First-principles data

formula & symmetry & system & method & remark & result \\
\hline
aqueous reaction Si(NH2)3-NHSi(OH)3 + F⁻ (Si–N cleavage, SiN_x cluster model) & - & plus 3 explicit H2O, etchant conc. 1 M, proceeding associatively & PBE0-D3(BJ)/SMD//B3LYP-D4 & this method missed its lab check; in ωB97M-V/SMD it lies below a neighboring minimum, so is no barrier from that side & Gibbs free energy change from the isolated reactants to the second transition state (hydrogen transfer) at 25 °C 34.6 kJ/mol; fourth transition-state free energy with respect to infinitely separated reactants (hydrogen transfer, 25 °C) 27.5 kJ/mol \\
FeF(g) + e⁻ → Fe(g) + F⁻(g) & - & - & CCSD(T)//ωB97X-D3(BJ) & not checked against measurements; a ground state's spin is unsure & thermochemical threshold at 0 K 1.36 eV \\
reaction 16 TiAl(s) + Al(CH3)3(g) → 17/2 TiAl2(s) + 9/2 TiH2(s) + 3 TiC(s) & - & - & rev-vdW-DF2 & this method missed its lab check, putting depositions too far uphill & electronic energy of reaction -9.67 eV; Gibbs free energy change at 200 °C for gaseous reactants and products each at 1 bar -8.26 eV; Gibbs free energy change at 300 °C for gaseous reactants and products each at 1 bar -7.85 eV; Gibbs free energy change at 400 °C for gaseous reactants and products each at 1 bar -7.46 eV \\
clean Mo(110) & - & surface Mo atom (bonded to H and 10 Mo, and to S of the adsorbate; 0.1 Å above the adsorbate-free surface's top heavy atom) beside reacted MeSH (split into CH3S (on Mo) and H (on Mo)), adsorbate coverage of 0.89 per nm² & r²SCAN on r²SCAN+rVV10 geometries & other products may be lower & Bader charge on Mo in the ground state 0.34 e; Bader charge on Mo in the core-hole state, including the charge of the hole -0.12 e \\
the gas-phase dissociative electron attachment e⁻ + SnMe(vinyl) → Sn(vinyl) + CH3⁻ & - & - & ωB97M-V//ωB97X-D3(BJ) & not checked against measurements & thermochemical threshold at 0 K 2.34 eV \\
Σ59 (7-13)[11-2] symmetric tilt grain boundary in rock-salt HfN & - & - & RPBE & not checked against measurements & work of separation into two free surfaces 1.86 J m⁻² \\
hydrogenated amorphous silicon nitride (SiN:H) with 20% H (modelled as Si44N62H26) & - & reaction Si-H + H2S → Si-SH + H2 of one molecule with one Si-H bond, at one 1.48 Å bond picked as typical, with the attacked Si bonded to 2 H and 2 N, and the leaving H to 1 Si, at the transition state & r²SCAN+rVV10 & the glass is a bond-switching model; other bonds change too & Bader charge on the attacked Si atom 2.88 e; partial charge (Bader) on the leaving H -0.24 e; partial charge (Bader) on the molecule's S -0.57 e; net Bader charge on the transferring H 0.10 e \\
gas-phase ligand exchange Ni(CH2CHCH2)Cp + Zn(C2H5)2 → Ni(C2H5)Cp + Zn(CH2CHCH2)(C2H5) & - & - & transition-state theory with Eckart tunneling on r²SCAN-D4//ωB97X-D3(BJ) & not checked against measurements & log10 of the high-pressure-limit rate constant (cm³ molecule⁻¹ s⁻¹) at 100 °C -24.0; log10 of the high-pressure-limit rate constant (cm³ molecule⁻¹ s⁻¹) at 200 °C -20.8; log10 of the high-pressure-limit rate constant (cm³ molecule⁻¹ s⁻¹) at 300 °C -18.7; log10 of the high-pressure-limit rate constant (cm³ molecule⁻¹ s⁻¹) at 400 °C -17.3 \\
dimerized Si(100) (2×1) with a monolayer of H, one on each dimer atom & - & Al atom (in AlCl2; bonded to 2 Cl, and to Si of the surface) of the adsorbed product of the step Si-H* + AlCl3 → Si-AlCl2* + HCl, adsorbate coverage of 0.85 per nm² & PBEsol ΔSCF on r²SCAN+rVV10 geometries & its lab check passed, but had no case like this; its calibration, in a metal, may not carry over; the product may have lower forms & BE(Al 2p3/2) relative to E$_{vac}$ of the surface prior to adsorption (single-line experimental calibration) 79.19 eV \\
monoclinic ZrO$_2$ & P2$_1$/c & hydrogen–carbon defect pair ($\mathrm{H_{i}}$–$\mathrm{C_{O}}$), charge +3, at a 3-fold site of O, C1 symmetry, local vibrational mode: the highest of 5, mainly a stretch of C-H & r2SCAN & - & kinetic energy distribution (KED) fraction for the H atom in the defect 0.93; kinetic energy distribution (KED) fraction for the C atom in the defect 0.07 \\
4H-SiC(0001) slab with one H adsorbed on every first-layer Si atom & - & band of the rock of CH3 bonded to Si (the 2nd highest in wavenumber of 3 such; 2 modes per cell) at the reacting site after the step Si-H* + SiMe3(NMe2) → Si-SiMe3* + HNMe2, 1.0 nm² supercell & rev-vdW-DF2 & the product may have lower forms & harmonic freq. (intensity-weighted avg.) 746 cm⁻¹ \\
hcp Ca & - & orientation-averaged, single crystal, diffuse surface scattering (p = 0) & RPBE + a Boltzmann size-effect model & - & thin-film resistivity at 295 K and 5 nm thickness 25.8 μΩ·cm; thin-film resistivity at 295 K and 10 nm thickness 17.7 μΩ·cm; thin-film resistivity at 295 K and 20 nm thickness 13.0 μΩ·cm; thin-film resistivity at 295 K and 50 nm thickness 9.91 μΩ·cm \\
(0001)-oriented β-Si$_3$N$_4$ capped with F and NH at respective areal densities of 6.0 and 6.0 per nm² & - & etch step (*N)2SiF2 + HF(g) → (*N)SiF3 + *NH (HF breaking the Si-N back bond; once the site has reacted with 1 HF; the site also has a dative bond to *NH2), 1.50 nm² supercell & r²SCAN+rVV10 & not checked against measurements; a lower adsorbed state, with the proton already passed, may exist & adsorption energy E$_{ads}$ before reaction (negative = exothermic) -0.45 eV \\
unsupported (100) nanosheet comprising 6 cationic layers of orthorhombic Pca21-HfO$_2$ & - & top and bottom surfaces each losing 2 O per 25 Å² cell and gaining 2 F per O lost, polar direction c & r²SCAN+rVV10 & not checked against measurements & average bond length d$_{avg}$ in cation layer 1 from the surface (mean of both sides of the slab) 2.080 Å; average bond length d$_{avg}$ in cation layer 2 from the surface (mean of both sides of the slab) 2.134 Å; average bond length d$_{avg}$ in cation layer 3 from the surface (mean of both sides of the slab) 2.132 Å \\
aluminum interstitial in hydrogenated SiCN glass, 21 at.% hydrogen & - & q = 0, average of the lowest-energy sites of the cells & DD-PBE0 on r²SCAN geometries & not checked against measurements; the glass is a bond-switching model; the guest binds to a flaw of the glass in some cells; an electronic state is unsure & solution energy relative to a free aluminum atom -5.50 eV \\
monoclinic Hf$_{0.5}$Zr$_{0.5}$O$_2$ of space group P21/c doped with La (12.5% of cation sites) and Ce (6.25% of cation sites), compensated by vacancies on 3.12% of O sites & - & σ = 0, single SQS configuration, Hf$_{13}$Zr$_{13}$La$_4$Ce$_2$O$_{62}$ & r²SCAN+rVV10 & - & density 7.593 g/cm³; effective polar phonon frequency 310 cm⁻¹ \\
gas-phase oxidative addition Ru(tmm)(CO)2 + HI → RuH(tmm)I(CO)2 & - & tmm: trimethylenemethane & ωB97M-V on a saddle from the learned potential OrbMol-v2 & not checked against measurements; DFT didn't confirm this saddle & transition-state electronic energy relative to the separated reactants (triplet path) 115.6 kJ/mol \\
Al$_3$Sc & Pm-3m & Nb substituting for Sc at the (111) coherent twin boundary, reflection twin & PBEsol on rescaled r²SCAN geometries (VASP) & not checked against measurements; the reference site may not be converged & E$_{seg}$ at the site nearest the fault plane, negative for binding 0.092 eV; E$_{seg}$ at the most stable site near the fault, negative for binding 0.000 eV \\
amorphous-phase In$_2$O$_3$ & - & O atom (bonded to 3 In; 3.01 Å from the defect) at an O vacancy (charge 0; the missing O was bonded to 4 In; nearest metals In at 1.6 Å, In at 2.1 Å, In at 2.1 Å and In at 2.7 Å) & LAK on r²SCAN geometries & such values missed their lab check; a learned potential made the glass; it may ionize in a larger cell & ¹⁷O NMR quadrupolar coupling parameter C_Q 3.53 MHz \\
the gas-phase reaction GaF3(NH2Me) → GaF3 + MeNH2 & - & - & ωB97M-V//PBE0-D3(BJ) & this method missed its lab check & DH_298 (bond dissociation enthalpy) 166.2 kJ/mol; reaction Gibbs energy, Δ$_r$G, at T = 298 K and p = 1 bar 122 kJ/mol; reaction Gibbs energy, Δ$_r$G, at T = 500 K and p = 1 bar 91 kJ/mol; reaction Gibbs energy, Δ$_r$G, at T = 700 K and p = 1 bar 61 kJ/mol \\
defective SrTiO$_3$ in the perovskite structure with 1 O vacancy and 1 Ti-site Mg per 8 f.u. & - & zero-stress geometry in P1, lowest-energy atomic arrangement found, axes chosen so that a$_{pc}$ ≤ b$_{pc}$ ≤ c$_{pc}$ & r²SCAN+rVV10 & not checked against measurements; the cell is polar, so this may be a frozen ferroelectric's response; its symmetry isn't settled; omits the quantum motion that keeps real SrTiO3 non-polar; includes local shifts around the defects & ionic polarisation using formal charges 3.4 μC/cm2 \\
amorphous SiO2 with 4.1 OH per nm² & - & bis(diethylamino)silane adsorbed, 1.45 nm² cell & HSE06-D3(BJ)//r²SCAN+rVV10 & not checked against measurements; one patch of a glass that a learned potential made; the reference surface relaxed to a lower form; the slab has a lower form & molecular adsorption energy (negative if bound) -1.25 eV \\
gas-phase electron-impact dissociative ionization SiF$_3$ + e⁻ → F⁺ + SiF$_2$ + 2e⁻ & - & - & CCSD(T)//ωB97X-D3(BJ) & not checked against measurements & thermochemical threshold at 0 K 21.83 eV \\
polar o-ZrO$_2$ with 6.25% of the cations replaced by Y and 1.56% of the O sites left vacant as compensation & - & epitaxially strained to the (111) plane of the polar phase at -3% biaxial strain, in its own lowest-energy orientation, single Zr$_{30}$Y$_2$O$_{63}$ SQS & PBEsol & not checked against measurements & shortest lattice parameter of the pseudocubic cell 5.030 Å; intermediate-length cell edge in the pseudocubic setting 5.066 Å; largest of the three pseudocubic cell lengths 5.193 Å \\